Calculated properties

Crystal; Case; Theory; Ag–C(ligand) distance (mean) [angstrom]; no. of H-bonds donated to outer H₂O; nHB accepted from outer-shell waters
aqueous [Ag(CN)2]⁻; "linear, singlet, ligand bound by 2 C; ligand, in any protonation state: cyanide"; B3LYP-D4/C-PCM with 12 explicit outer waters; 2.064; 0.00; 4